Calculated properties

EuTiCr3As5 (space group Cm) by r2SCAN => E_f -0.61 eV atom⁻¹
SiTe2 (space group P2_1/c) by r2SCAN+rVV10 => atomic volume 33.7 Å3/atom